DFT results

Compound; System; Method; Remark; Stable charge state at the VBM of amorphous InGa3Zn2O8 [e]; Stable charge state at the CBM of amorphous InGa3Zn2O8 [e]
substitutional zinc (Zn_Hf) near the interface in an amorphous HfO2-on-InGa3Zn2O8 stack, both layers amorphous; 2.5 Å into the amorphous HfO2 from interface 2, at a site bonded to 6 O; HISS; "one site in one model; shallow levels aren't counted; includes a wider rearrangement of the stack"; 3; -2